First-principles data

| compound | space group | case | functional | remark | result |
|---|---|---|---|---|---|
| (001)-oriented δ′-dititanium nitride surface | I4₁/amd | 11.0 Å slab | r²SCAN | - | average DOS within approximately ±0.2 eV of the Fermi level 0.528 states/eV per atom |
| TaWMo | Fmm2 | (100) surface, 7.9 Å film | PBEsol | - | average DOS within approximately ±0.2 eV of the Fermi level 0.981 states/eV per atom |
| (001)-oriented B20 manganese monosilicide surface | - | 9.0 Å slab | PBE | - | average DOS within approximately ±0.2 eV of the Fermi level 0.553 states/eV per atom; spin polarization near EF -35.17 %; highest spin moment of any atom 2.669 μB |
| (110)-oriented CsCl-type SiCo surface | - | 13.8 Å slab | PBE | - | average DOS within approximately ±0.2 eV of the Fermi level 0.604 states/eV per atom; spin polarization near EF -19.29 %; highest spin moment of any atom 0.676 μB |
| MnFePdSi | - | (110)-oriented slab, film thickness ~8 Å | RPBE | - | average DOS within approximately ±0.2 eV of the Fermi level 0.641 states/eV per atom; spin polarization near EF 17.94 %; highest spin moment of any atom 3.662 μB |
| TaSi₂C₂Sn | P3m1 | - | PBE | - | average DOS within approximately ±0.2 eV of the Fermi level 0.540 states/eV per atom |
| YAuGe | P6₃mc | - | r²SCAN | doubtful | average DOS within approximately ±0.2 eV of the Fermi level 0.108 states/eV per atom |
| nickel germanide | - | (001)-oriented slab, thickness ≈ 12 Å, Al substituted for the outermost Ge | PBE | - | average DOS within approximately ±0.2 eV of the Fermi level 0.322 states/eV per atom |
| Ti2Zn | - | (001) film, about 11 Å thick | LDA | - | average DOS within approximately ±0.2 eV of the Fermi level 1.382 states/eV per atom |
| (112̄0)-oriented Cr₂AsSb surface | P6̄m2 | 3.8 Å slab | BLYP | - | average DOS within approximately ±0.2 eV of the Fermi level 0.456 states/eV per atom; spin polarization near EF 63.42 %; highest spin moment of any atom 3.151 μB |
| (112̄0)-oriented WC-type molybdenum mononitride surface | - | 8.5 Å slab | rev-vdW-DF2 | - | average DOS within approximately ±0.2 eV of the Fermi level 0.612 states/eV per atom |
| (112̄0)-oriented TiNbRu₄Al₂ surface | R3̄m | 4.3 Å slab | PBEsol | - | average DOS within approximately ±0.2 eV of the Fermi level 0.898 states/eV per atom |
| Ni3Fe | - | (111) film, about 8 Å thick | revPBE | - | average DOS within approximately ±0.2 eV of the Fermi level 0.799 states/eV per atom; highest spin moment of any atom 2.934 μB |
| (010)-oriented titanium monosilicide surface | Cmmm | 6.1 Å slab | LDA | - | average DOS within approximately ±0.2 eV of the Fermi level 0.735 states/eV per atom |
| (001)-oriented C49 titanium disilicide surface | Cmcm | 7.1 Å slab | revPBE | - | average DOS within approximately ±0.2 eV of the Fermi level 0.443 states/eV per atom |
| (001)-oriented orthorhombic iridium monosilicide surface | - | 9.4 Å slab | PBEsol | - | average DOS within approximately ±0.2 eV of the Fermi level 0.513 states/eV per atom |
| CoAl₅ | - | (001)-oriented slab, parent-cubic {111} orientation, thickness of about 13 Å, with replacement of the outermost aluminum by gallium | PBEsol | - | average DOS within approximately ±0.2 eV of the Fermi level 0.473 states/eV per atom |
| (110)-oriented Ti₂GaAl surface | Pmmm | 4.6 Å slab | PBE | - | average DOS within approximately ±0.2 eV of the Fermi level 1.635 states/eV per atom |
| Hf2CH | R-3m | (10-10) surface, 5.7 Å film | PBEsol | - | average DOS within approximately ±0.2 eV of the Fermi level 0.556 states/eV per atom |
| (110)-oriented molybdenum surface | - | 11.2 Å slab | LDA | - | average DOS within approximately ±0.2 eV of the Fermi level 0.829 states/eV per atom |
| Mn₃Ir | P6₃/mmc | - | PBE | - | average DOS within approximately ±0.2 eV of the Fermi level 1.035 states/eV per atom |
| MgPt₂Al | P2₁ | - | r2SCAN+rVV10 | - | average DOS within approximately ±0.2 eV of the Fermi level 0.387 states/eV per atom |
| BaPtAs | P213 | (001) surface, 6.7 Å film | PBEsol | - | average DOS within approximately ±0.2 eV of the Fermi level 0.328 states/eV per atom |
| (100)-oriented ThCr2Si2-type YIr₂Si₂ surface | - | 6.0 Å slab | LDA | doubtful | average DOS within approximately ±0.2 eV of the Fermi level 0.493 states/eV per atom |